DFT results

| Formula | Space group | Case | Method | Remark | Result |
|---|---|---|---|---|---|
| Hf4InN3 | P63/mmc | P substituting for N (site 2 of 2), 1 in 18 | LDA | - | average DOS within approximately ±0.4 eV of the Fermi level 0.256 states/eV per atom |
| Ti8Al3 | C2/m | Zn substituting for Al (next to 12 Ti), 1 in 9 | HISS | - | average DOS within approximately ±0.4 eV of the Fermi level 0.576 states/eV per atom |
| CaScSe$_2$ | No. 123 | Hf$_{Ca}$ center, substitution level 1/8 | HSE03 | - | average DOS within approximately ±0.4 eV of the Fermi level 0.332 states/eV per atom |
| ordered Mg$_{0.75}$Zn$_{0.25}$Pt | No. 12 | Pb$_{Mg}$ center (next to 8 Pt and 4 Zn), substitution level 1/12 | r²SCAN | doubtful | average DOS within approximately ±0.4 eV of the Fermi level 0.237 states/eV per atom |
| Zr$_2$CrIr$_2$CuAl$_2$ | No. 115 | neutral Cu$_{Ir}$ center (site 1 of 2), 32-site supercell | r2SCAN+rVV10 | - | average DOS within approximately ±0.4 eV of the Fermi level 0.297 states/eV per atom; spin polarization near E$_F$ 51.63 %; total magnetic moment per cell 13.99 μB; maximum atom-resolved spin moment 3.468 μB |
| NbO | Pm-3m | Ag substituting for Nb, 1 in 12 | PBEsol | - | average DOS within approximately ±0.4 eV of the Fermi level 0.428 states/eV per atom |
| Mg5Y6Bi | Immm | neutral Mg vacancy (site 2 of 3), 24-atom cell | PBEsol | - | average DOS within approximately ±0.4 eV of the Fermi level 0.968 states/eV per atom |
| TaSi2C3 | Cm | Hf substituting for Ta (site 2 of 2), 1 in 6 | r²SCAN | - | average DOS within approximately ±0.4 eV of the Fermi level 0.213 states/eV per atom |
| CuAu-type NbIr | - | Ta$_{Nb}$ center, substitution level 1/16 | MGGAC | - | average DOS within approximately ±0.4 eV of the Fermi level 0.800 states/eV per atom |
| La$_2$FeAlC | No. 123 | - | r²SCAN | - | average DOS within approximately ±0.4 eV of the Fermi level 0.732 states/eV per atom; spin polarization near E$_F$ 0.49 %; Voigt–Reuss–Hill shear modulus 34.86 GPa; E$_{VRH}$ 86.75 GPa; elastic modulus C$_{11}$ 139.7 GPa; elastic modulus C$_{12}$ 21.36 GPa |
| Au2Ag4InSn3 | Amm2 | - | PBEsol | - | average DOS within approximately ±0.4 eV of the Fermi level 0.359 states/eV per atom; ω$_{max}$(Γ) of the simulation cell 153.2 cm-1 |
| La$_3$NiAl$_5$ | No. 157 | neutral Ni$_{Al}$ center (9-fold site), 27-site supercell | AM05 | - | average DOS within approximately ±0.4 eV of the Fermi level 0.674 states/eV per atom |
| ordered CsRu$_2$As$_{1.5}$P$_{0.5}$ | No. 38 | - | r²SCAN | - | average DOS within approximately ±0.4 eV of the Fermi level 0.562 states/eV per atom; E$_{mix}$ (ref. CsRu$_2$As$_2$ and CsRu$_2$P$_2$, both I4/mmm) -3.793 meV atom⁻¹ |
| LaY$_5$PSb$_5$ | No. 8 | - | HSE06 | - | average DOS within approximately ±0.4 eV of the Fermi level 0.104 states/eV per atom |
| Ni$_4$Al | No. 12 | Pb$_{Al}$ center, substitution level 1/6 | r2SCAN+rVV10 | - | average DOS within approximately ±0.4 eV of the Fermi level 1.271 states/eV per atom |
| AuBi2Sb | R-3m | neutral Sb vacancy, 28-atom cell | N12 | - | average DOS within approximately ±0.4 eV of the Fermi level 0.486 states/eV per atom |
| La$_8$SbP$_3$Te$_4$ | No. 166 | neutral Va$_{Te}$ center (site 2 of 2), 32-site supercell | PBEsol | - | average DOS within approximately ±0.4 eV of the Fermi level 0.529 states/eV per atom |
| EuMg$_2$Sb$_2$ | No. 164 | neutral Va$_{Mg}$ center, 30-site supercell | r²SCAN | - | average DOS within approximately ±0.4 eV of the Fermi level 1.331 states/eV per atom; spin polarization near E$_F$ 93.40 %; total magnetic moment per cell 40.03 μB; maximum atom-resolved spin moment 6.469 μB |
| ordered Ti$_5$Ge$_{1.5}$Si$_{1.5}$ | No. 38 | Sb$_{Si}$ center (site 2 of 2), substitution level 1/6 | SCAN+rVV10 | - | average DOS within approximately ±0.4 eV of the Fermi level 0.691 states/eV per atom |
| C14 Laves phase GdOs$_2$ | - | - | r²SCAN | - | average DOS within approximately ±0.4 eV of the Fermi level 0.872 states/eV per atom; spin polarization near E$_F$ 3.42 %; maximum atom-resolved spin moment 7.165 μB |
| D03 Fe3Ga | Fm-3m | Si substituting for Fe (next to 8 Fe), 16.7% Si | HSE06 | doubtful: the cell isn't fully relaxed | average DOS within approximately ±0.4 eV of the Fermi level 0.256 states/eV per atom; spin polarization near E$_F$ -13.46 %; total magnetic moment per cell 13.42 μB; maximum atom-resolved spin moment 2.978 μB |
| ordered LaZn$_{0.5}$Cd$_{0.5}$Si | No. 5 | - | WC | - | average DOS within approximately ±0.4 eV of the Fermi level 0.659 states/eV per atom |
| 1T-NbSe$_2$ | No. 164 | - | BEEF-vdW | - | average DOS within approximately ±0.4 eV of the Fermi level 0.558 states/eV per atom |
| IrAgCu2Al4 | P3m1 | neutral Al-on-Ir antisite, 32-atom cell | r²SCAN | - | average DOS within approximately ±0.4 eV of the Fermi level 0.246 states/eV per atom |